Calculated properties

At the PBEsol level, Ni migration along the Σ5 (310)[001] symmetric tilt grain boundary in fcc Rh (remark: the same calculation in r2SCAN missed its lab check) shows a diffusion activation energy along [001], including any defect formation of 1.52 eV.
At the HSE06 level, a regular As-As bond with added NH near the interface of Al2O3 on As-terminated GaAs(001) (1.0 Å into the GaAs from interface 1, the upper As-terminated (001) face of GaAs against Al2O3) (remark: one site in one model; one charge is only metastable; a lower structure may be missing; the passivant doesn't stay bonded at the defect; the defect moves or rebonds away from this site; this method missed its lab check) shows a +1/0 CTL relative to the GaAs VBM of -0.92 eV.
At the binary-encounter-Bethe (BEB) theory on G0W0 levels//ωB97X-D3(BJ) level, gaseous SiBr(NMe2)3 (name: bromotris(dimethylamino)silane) (remark: not checked against measurements) shows a ⟨σ<sub>ion</sub> v⟩ for Maxwellian electrons at kT_e = 2 eV of 1.1e-15 m³/s, a ⟨σ<sub>ion</sub> v⟩ for Maxwellian electrons at kT_e = 3 eV of 8.1e-15 m³/s, a ⟨σ<sub>ion</sub> v⟩ for Maxwellian electrons at kT_e = 5 eV of 4.8e-14 m³/s and a ⟨σ<sub>ion</sub> v⟩ for Maxwellian electrons at kT_e = 10 eV of 2.4e-13 m³/s.
At the rev-vdW-DF2 level, the reaction Ti(N(CH3)2)2Cl* → Ti(N(CH3)2)Cl* + N(CH3)2* on Si/Ti-terminated C54-TiSi2(131) (axes a < b < c) (remark: this method missed its lab check) shows a reaction barrier measured from the adsorbed reactant of 1.10 eV.
According to LAK on r²SCAN geometries, a Ga atom (with a share of the trapped electrons; neighbours O at 1.83, 1.98 and 2.03 Å; nearest metal In at 2.71 Å; 1.55 Å from the defect) at an O vacancy (charge 0; the missing O was bonded to 1 In and 2 Ga; nearest metals In at 1.2 Å, Ga at 1.6 Å, Ga at 3.2 Å, Ga at 3.3 Å and Ga at 3.4 Å) in amorphous InGaZnO_x (In/Ga/Zn molar ratio 1/4/1) (remark: such values missed their lab check; a learned potential made the glass; includes a lasting rearrangement of the glass) has a ⁷¹Ga C_Q of -29.3 MHz and an EFG tensor asymmetry of 0.65.
At the RPBE//r²SCAN+rVV10 level, the reaction Mn(Me2amd)2* → Mn vacancy + Mn(Me2amd)2(g) (Me2amd = N,N'-dimethylacetamidinate) at a top Mn atom (originally bonded to 5 Cl) on MnCl<sub>2</sub>(10-14) surface (periodic surface cell, 1.58 nm² in area) (remark: not checked against measurements) shows a desorption energy (E<sub>des</sub>) of the etch product of 0.13 eV.
According to r²SCAN on r²SCAN+rVV10 geometries, an O atom (in C5O5W; bonded to C, and to Ru of the surface; one of 2 alike) of the adsorbed product of the step W(CO)6 → W(CO)5* + CO* on uncovered (0001) face of ruthenium (0.99 nm⁻² coverage) (remark: the product may have lower forms) has a ground-state QTAIM charge of O of -1.13 e, a Bader charge of O with the core hole (hole charge included) of -0.76 e, a number of electrons gained by the adsorbate on core-hole formation from Bader analysis, which overestimates the charge transfer of 0.88 and a full span of initial-state O 1s XPS shifts within the set of like atoms (highest − lowest) of 0.24 eV.
According to LC-ωPBE-D3(BJ)/SMD//B3LYP-D4, HO<sub>2</sub>⁻ oxidation of the Si-Si bond in SiF<sub>3</sub>-SiF<sub>3</sub>, a cluster model of silicon, in water (3 more waters included explicitly, 1 mol dm⁻³ etchant, oxidation proceeds stepwise) (remark: this method missed its lab check) has a G(product complex) − G(separated reactants) at 25 °C of -667.6 kJ/mol.
At the PBEsol ΔSCF on r²SCAN+rVV10 geometries level, a surface As atom (bonded to 3 Ga, and to Zr of the adsorbate; 0.2 Å below the adsorbate-free surface's top heavy atom; one of 2 alike) beside intact adsorbed ZrCl4 on clean (110)-oriented GaAs surface (0.74 nm⁻² coverage) (remark: its lab check passed, but had no case like this; its calibration, in a metal, may not carry over) shows an As 3d5/2 core ionization energy (relative to the vacuum level of the surface with no adsorbate, calibrated using one experimental peak) of 45.66 eV.
According to LAK on r²SCAN geometries, a Zn atom (bonded to 4 O; 3.42 Å from the defect) at interstitial H (charge -1; as H on metal; nearest metals In at 1.8 Å, In at 1.9 Å, Zn at 2.7 Å, Zn at 3.4 Å and In at 3.4 Å) in amorphous In-Ga-Zn oxide (In:Ga:Zn = 5:1:3) (remark: such values missed their lab check; a learned potential made the glass; usually not the lowest form at this charge; includes a lasting rearrangement of the glass) has a ⁶⁷Zn quadrupole coupling constant (C_Q) of -18.4 MHz.
At the r²SCAN+rVV10 level, an isolated N adatom on single-layer MoSe<sub>2</sub> (remark: not checked against measurements; one such structure, met by chance) shows an adsorption energy from the free atom, once it has entered or rearranged the surface of -2.747 eV.
At the HISS level, C on N's site with added H near the interface of Al2O3 on GaN(0001) (depth 4.1 Å in the GaN, Ga-polar (0001) face against Al<sub>2</sub>O<sub>3</sub>, interface 1) (remark: one site in one model; not checked against measurements) shows an E<sub>b</sub>(H) at constant q = +1 (vs. free H atom, E<sub>b</sub> > 0 means bound) of 3.35 eV, an E<sub>b</sub>(H) at constant q = 0 (vs. free H atom, E<sub>b</sub> > 0 means bound) of 3.44 eV, an E<sub>b</sub> vs. free H atom (E<sub>F</sub> = E<sub>V</sub> of GaN, positive when bound) of 3.35 eV, a H removal energy referenced to the free atom at E<sub>F</sub> = (E<sub>c</sub> + E<sub>v</sub>)/2 of GaN (positive if bound) of 2.49 eV and a H binding energy E<sub>b</sub> (free-atom reference, positive if bound, E<sub>F</sub> at the GaN CBM) of 0.46 eV.
At the HSE06 on r²SCAN geometries level, an O atom (bonded to 2 Ga and 2 Zn at 1.91 to 2.16 Å) in amorphous InGaZnO_x (In/Ga/Zn molar ratio 2/1/2) (pristine, quenched model 7) (remark: such values missed their lab check; a learned potential made the glass) shows an oxygen-17 quadrupolar coupling C_Q of 1.64 MHz.
According to r2SCAN, the 11 O atoms (those within 4 Å of the defect) at interstitial H (charge -1; as H on metal; nearest metals Ga at 1.5 Å, Ga at 2.5 Å, Ga at 2.8 Å, Ga at 2.9 Å and Ga at 2.9 Å) in amorphous Ga-Zn oxide (Ga:Zn = 5:1) (remark: not checked against measurements; a learned potential made the glass; usually not the lowest form at this charge; includes a lasting rearrangement of the glass; without the cell's charged background, about 0.2 eV higher per unit of positive charge) has a site-averaged initial-state O 1s CLBE shift relative to the same sites without the defect of -0.12 eV.
According to HSE06 on r²SCAN geometries, an O atom (bonded to 2 In and 1 Ga; 3.97 Å from the defect) at interstitial H (charge -1; as H on metal; nearest metals In at 1.9 Å, In at 1.9 Å, Zn at 2.3 Å, In at 2.7 Å and Ga at 3.3 Å) in amorphous InGaZnO_x (In/Ga/Zn molar ratio 3/2/1) (remark: such values missed their lab check; a learned potential made the glass; usually not the lowest form at this charge) has an oxygen-17 quadrupolar coupling C_Q of 6.26 MHz.
At the RPBE + harmonic transition-state theory on rescaled rev-vdW-DF2 geometries and vibrations level, N in-diffusion at Si/Ti-terminated TiSi(210) (axes b < c < a, the most weakly bound atom of an adsorbed layer of 5.1 N atoms/nm² (5 per cell), with the others left on the surface, from its most stable site up to 2.15 Å deep to that 2.15 to 4.3 Å deep) (remark: not checked against measurements) shows a log10 k (k in s⁻¹) at 200 °C of -4.3, a log10 k (k in s⁻¹) at 300 °C of -1.3 and a log10 k (k in s⁻¹) at 400 °C of 0.8.